When interstitial H next to interstitial H in monoclinic ZrO2 (space group P21/c) (charge 0, C1 symmetry) is calculated with RPBE at r2SCAN's lattice, the d(H–H) at the defect is 0.749 angstrom.

We ran PBEsol at r2SCAN's lattice on interstitial H next to interstitial H in MgO (space group Fm-3m) (charge 0, C3v symmetry) (remark: the structure may be metastable in r2SCAN; the structure changed as it relaxed) and found that its d(H–H) at the defect (78-site cell, 1 k-point) is 0.884 angstrom.

When interstitial H next to interstitial H in 2H-MoS2 (space group P63/mmc) (2H polytype, at the measured lattice, charge 0, Ci symmetry) is calculated with HSE06, the d(H–H) at the defect is 0.752 angstrom.

We ran r2SCAN on the (Hᵢ + Hᵢ) complex in 2H-WSe₂ (2H polytype, at the measured lattice, charge 0, Ci but nearly C2h symmetry) and found that its d(H–H) at the defect is 0.747 angstrom and its net μ_spin is 0 Bohr magnetons.

We ran r2SCAN on interstitial H next to interstitial H in HfO2 (space group Pca21) (charge 0, C1 symmetry) and found that its d(H–H) at the defect is 0.743 angstrom and its net μ_spin is 0 Bohr magnetons.

We ran HSE06 at r2SCAN's lattice on interstitial H next to interstitial H in wurtzite AlN (space group P63mc) (charge 0, C3v symmetry) and found that its d(H–H) at the defect is 0.740 angstrom.

When the (Hᵢ + Hᵢ) complex in HfSiO₄ (space group I4₁/amd) (C2 geometry, q = 0) is calculated with r2SCAN, the d(H–H) at the defect is 0.730 angstrom and the net μ_spin is 0 Bohr magnetons.

We ran r2SCAN on the (Hᵢ + Hᵢ) complex in GaAs (charge 0, Cs but nearly D2d symmetry) and found that its d(H–H) at the defect (64-site cell, 1 k-point) is 0.749 angstrom and its net μ_spin is 0 Bohr magnetons.

When the (Hᵢ + Hᵢ) complex in GaN (trigonal C_3v center, charge q = 0) is calculated with r2SCAN, the d(H–H) at the defect is 0.728 angstrom and the net μ_spin is 0 Bohr magnetons.